Computed values

Formula & Symmetry & System & Functional & Work function [eV] \\
\hline
NiTaGe (100) surface & Pnma, #62 & slab thickness = 6.2 Å & LDA & 4.84 \\